Simulation summary

OsSbSe (space group P21/c, #14)
functional: r2SCAN+rVV10
formation energy: -0.2 eV/atom

Na2BeGeO4 (space group Pc, #7), spin polarization neglected
functional: r²SCAN
density: 3.52 g/cm³
cohesive energy: 4.85 eV/atom